With r2SCAN, we obtain for PdLaO3 (Pnma) (r2SCAN structure, axes c < a < b) a ρ₀λ product along a (constant mean free path approximation) of 13.7 ×10⁻¹⁶ Ω m², a (ρ₀λ)_b, constant mean free path of 45.5 ×10⁻¹⁶ Ω m², a ρλ along the c axis at constant λ of 15.3 ×10⁻¹⁶ Ω m² and a product of bulk resistivity and electron mean free path ρ_0λ (constant λ, conductivity averaged over directions) of 18.7 ×10⁻¹⁶ Ω m².
Calculations on L21 AlHfCu2 with r2SCAN (remark: not checked against measurements) yield a product of bulk resistivity and electron mean free path, ρ₀λ, for constant mean free path of 11.8 ×10⁻¹⁶ Ω m².
Calculations on Ga3Au6Sr2 (R-3c) (r2SCAN structure) with r2SCAN yield a ρ₀λ product along a (constant mean free path approximation) of 25.0 ×10⁻¹⁶ Ω m², a ρλ along the c axis at constant λ of 31.1 ×10⁻¹⁶ Ω m² and a product of bulk resistivity and electron mean free path ρ_0λ (constant λ, conductivity averaged over directions) of 26.7 ×10⁻¹⁶ Ω m².
With r²SCAN+SOC, we obtain for RuLaGe (P4/nmm) (r2SCAN structure) a ρ₀λ product along a (constant mean free path approximation) of 18.5 ×10⁻¹⁶ Ω m², a ρλ along the c axis at constant λ of 13.6 ×10⁻¹⁶ Ω m² and a product of bulk resistivity and electron mean free path ρ_0λ (constant λ, conductivity averaged over directions) of 16.5 ×10⁻¹⁶ Ω m².